When an isolated slab with 8 metal-atom layers built from bulk ferroelectric Pca21 HfO2 in the (101) orientation (bulk P along [001], H2O surface density of 3 per 36 Å² on each of the two faces) is calculated with r2SCAN+rVV10 (remark: this method missed its lab check; includes the effect of the field from its faces' net charge; it may have no barrier to the lower form; only metastable), the reaction energy per H2O taken up by the bare film (negative if exothermic) is -1.623 eV.
When an isolated slab with 6 metal-atom layers built from bulk ferroelectric Pca21 Hf0.5Zr0.5O2 in the (001) orientation (spontaneous polarization along c, Hf/Zr/Hf/Zr plane sequence, 1 OH⁻/26 Å² added to the + face, 1 H⁺/26 Å² to the − face) is calculated with one-shot HSE06 on r2SCAN+rVV10 orbitals and geometries (remark: not checked against measurements; rough, as the bare film leaves this phase), the H2O adsorption energy per pair of charges placed on the faces, relative to the clean slab (negative if exothermic) is -0.678 eV.
When a free-standing (001) film of 4 cation layers cut from polar orthorhombic (Pca21) ZrO2 (polar axis c, with 2 H2O taken up on each face and 1 × (H⁺ taken off on the positive face and H⁺ added on the negative face) per 27 Å² cell) is calculated with one-shot HSE06 on r2SCAN+rVV10 orbitals and geometries (remark: not checked against measurements; rough, as the bare film leaves this phase), the ΔE per cell for H2O uptake by the bare film (ΔE < 0 is favorable) is -4.723 eV.